Computed values

[HSE] tetragonal PbTiO₃(110) slab, half a plane of O termination above PbTiO, from the bulk band edges: EA = 3.36 eV
[r²SCAN] Y5Rh2In4 (Pbam), neutral Y vacancy, site 2a at 0 0 0, Y-rich: ΔE_f without atomic relaxation = 2.16 eV, total magnetic moment change ΔM = 0.0 μ_B
[r²SCAN] yttrium aluminum germanide Y₂AlGe₃ (Pnma), v_{Ge}⁰, Ge-rich chemical potential, lattice site 4c, frac. coords. [0.03, 0.25, 0.68]: ΔE_f without atomic relaxation = 0.93 eV
[r²SCAN] V₅SiC₂(101) slab (I4/mcm), half a plane of V termination above V and C: surface energy = 3.21 J m⁻²
[r²SCAN+rVV10] Ag₂CdGeTe₂Se₂(100) slab (C2), half a plane of Ag termination above Te: perpendicular relaxation of the outermost silver atoms away from the slab's central plane = -1.25 Å
[r²SCAN+rVV10] C₁₄H₈N₂O₆U(101) slab (P-1), half a plane of O₂H₂ termination above 2 H, from the bulk band edges: VBM depth below vacuum = 5.63 eV
[r²SCAN+rVV10 with HSE06 band edges] ordered Cd₀.₅Zn₀.₅Te (Cm), Li_{Zn}, 2a site at (0.49, 0, 0.49): (0/-) level relative to the valence band maximum = 0.07 eV, (0/-) level's depth below the conduction band minimum = 1.77 eV
[r²SCAN] NiPdSi (P-62m), (11-21) surface, ending in NiSi over Pd and, on the other side, ending in 2 Si over 2 Pd: mean specific surface energy = 1.72 J m⁻², mean surface stress (f_xx + f_yy)/2 (tension positive) = 2.5 N/m
[r²SCAN+rVV10 with HSE06 band edges] PdSeO₃ (P2₁/m), F_{O}, Wyckoff position 4f (0.3, 0.54, 0.29): zero-phonon line energy E_ZPL for capture of an electron by the defect with charge 0 = 1.50 eV, reorganisation energy λ for electron capture by a centre of charge 0 = 1.14 eV, average phonon energy for electron capture in charge state 0 = 19 meV, S (Huang–Rhys, lower bound) for e⁻ capture at q = 0 = 59.0, classical barrier for electron capture by multiphonon emission at a center of charge 0 = 0.03 eV
[r²SCAN] Ti2Bi (I4/mmm), (101) surface, ending in half a plane of Ti over Bi: perpendicular relaxation of the outermost titanium atoms away from the slab's central plane = -0.84 Å
[r²SCAN with HSE06 band edges] double perovskite Ba₂MgWO₆ (Fm-3m) (remark: only lower bounds): p-type Fermi-level pinning energy relative to the valence band maximum = 1.23 eV, n-type doping limit below the CBM = -0.14 eV
[HSE] scandium oxide Sc₂O₃ (Ia-3), v_{Sc}-mediated In_{Sc} diffusion, bixbyite, q = -3: E_m (3D) = 2.48 eV, highest transition state energy for dopant hopping = 2.22 eV
[r²SCAN with HSE06 band edges] RuPSe (P2₁/c), Cl_{Se}, at the chemical potential limit most favorable to the defect: defect formation enthalpy with the Fermi energy at midgap = 1.29 eV
[r²SCAN+rVV10 with HSE06 band edges] Ca₆Sb₂AsP (P2₁/c), C_{P}, at the chemical potential limit most favorable to the defect: defect formation enthalpy with the Fermi energy at midgap = 2.56 eV
[r²SCAN] CuMn(PO4)2 (P21/m), (010) surface, ending in O over O, CuMnP2O4 and 2 O, from the bulk band edges: VBM depth below vacuum = 7.63 eV
[HSE] lanthanum magnesium zinc phosphide LaMg₂ZnP₃ (P6₃/mmc), (0001) slab, half a plane of ZnP termination above Mg, from the bulk band edges: EA = 3.32 eV
[r²SCAN] cesium sodium aluminum fluoride Cs₂NaAl₃F₁₂ (R-3m), (0001) slab, half a plane of Na termination above Cs, from the bulk band edges: VBM depth below vacuum = 7.07 eV
[r²SCAN] Ba2ZrTaO6 (Fm-3m), (111) surface, ending in half a plane of Zr over BaO3: perpendicular relaxation of the outermost zirconium atoms away from the slab's central plane = -0.35 Å
[r²SCAN] Sc-Rh-In compound Sc₅Rh₂In₄ (Pbam), (100) slab, Sc termination above In: surface energy = 1.32 J m⁻²
[r²SCAN with HSE06 band edges] Na₃AsS₃ (P2₁3), Na_{As}: number of unpaired electrons (q = +2) = 0.00, number of unpaired electrons (q = 0) = 0.00, number of unpaired electrons (q = -1) = 1, number of unpaired electrons (q = -2) = 0.00
[r²SCAN+rVV10] Ca₄GeSe₅(130) slab (I4), Ca₄GeSe₅ termination above Ca₄GeSe₅, from the bulk band edges: EA = 2.34 eV
[r²SCAN] erbium cobalt boride ErCo₂B₂ (I4/mmm), (101) slab, half a plane of Er termination above Co: electron work function = 3.46 eV
[r²SCAN] monoclinic HfO₂ (P2₁/c), Mg_{Hf}–Sr_{Hf} pair (remark: the host may rearrange around Mg_Hf–Sr_Hf(-2)): binding energy of the complex for Mg_{Hf}⁰ + Sr_{Hf}²⁻ ⇌ (Mg_{Hf}-Sr_{Hf})²⁻ (energy released on pairing) = 1.38 eV
[r²SCAN+rVV10 with HSE06 band edges] 3R-WS₂ (R3m), P_{S}, lattice site 3a (0 0 0.42), growth environment most favourable for its incorporation: E_form at the VBM (q = 0) = 1.14 eV, E_form at the VBM (q = -1) = 1.23 eV
[HSE] KGdW2O8 (C2/c), (11-2) surface, ending in 2 O over O, from the bulk band edges: VBM depth below vacuum = 8.26 eV
[r²SCAN] lanthanum yttrium oxide La₁₁Y₅O₂₄ (C2), (110) slab, La₃O₄ termination above LaO₂, from the bulk band edges: EA = 0.47 eV
[r²SCAN] Sr₂CuTeO₆ (I4/m): magnetization M = 0.00 Bohr magnetons per atom
[r²SCAN+rVV10] cesium tungsten sulfide Cs₂WS₄ (Pnma), (100) slab, CsS₂ termination above S, half a plane of W and CsS: filled surface-state level above E_v = 0.51 eV, directionally averaged tensile surface stress = 0.1 N/m
[r²SCAN] BaP2O6 (P212121), (011) surface, ending in BaO over PO2: surface energy = 0.66 J m⁻²
[r²SCAN] Y₆TeO₁₂(21-34) slab (R-3), Y₂O₃ termination above Y₂TeO₆, from the bulk band edges: VBM depth below vacuum = 5.65 eV
[r²SCAN with HSE06 band edges] mercury zinc sulfide HgZn₂S₃ (Fdd2), Sᵢ: (2+/+) level relative to the valence band maximum = 0.26 eV, (2+/+) level's depth below the conduction band minimum = 1.85 eV, (+/0) level relative to the valence band maximum = 0.59 eV, (+/0) level's depth below the conduction band minimum = 1.51 eV
[r²SCAN with HSE06 band edges] LaAg3P2S8 (C2/c), F on S's site, site 8f at 0.14 0.25 0.31, in the growth that favours it most: defect formation enthalpy with the Fermi energy at midgap = 1.51 eV